Within DFT (r2SCAN), YHf$_{2}$Cu$_{4}$Si$_{4}$ in Immm is found to have an interband part of Im ε(ω) at a photon energy of 0.5 eV of 37, an interband part of Im ε(ω) at a photon energy of 0.75 eV of 25, an interband part of Im ε(ω) at a photon energy of 1 eV of 19, an interband part of Im ε(ω) at a photon energy of 1.25 eV of 19, an interband part of Im ε(ω) at a photon energy of 1.5 eV of 19 and an interband part of Im ε(ω) at a photon energy of 2 eV of 24.
V$_{12}$AuAl$_{3}$ in Pmmm was studied in DFT (r2SCAN), where its highest spin moment in any atom-centred sphere equals 1.09 μB and its E(best non-AM order) − E(best AM order) equals -0.7 meV per magnetic atom.
Within r2SCAN+rVV10, CsYP2Se4S3 in C2 is found to have a number of 5p electrons per cesium atom in filled states of 6.0, a DOS-weighted average of E − E$_{VBM}$ over occupied Cs 5p states of -7.57 eV, a number of 4d electrons per yttrium atom in filled states of 1.7, a number of 3p electrons per phosphorus atom in filled states of 2.9, a number of 4p electrons per selenium atom in filled states of 4.5 and a DOS-weighted average of E − E$_{VBM}$ over occupied Se 4p states of -1.80 eV.
Cs$_{3}$HgCl$_{5}$ in Pnma was studied in r2SCAN+rVV10, where its number of 5p electrons per cesium atom in filled states equals 6.0, its DOS-weighted average of E − E$_{VBM}$ over occupied Cs 5p states equals -6.19 eV, its number of 5d electrons per mercury atom in filled states equals 10, its DOS-weighted average of E − E$_{VBM}$ over occupied Hg 5d states equals -5.29 eV, its number of 3p electrons per chlorine atom in filled states equals 5.7 and its DOS-weighted average of E − E$_{VBM}$ over occupied Cl 3p states equals -1.03 eV.